Computed values

crystal; space group; method; result
rhombohedral RuNi2AgAl4 intermetallic; No. 166; PET-OMat-S (machine-learned potential); volume 13.5 Å³/atom
Bi2OSCl2; P-4m2; rev-vdW-DF2; CBM effective mass 0.28 mₑ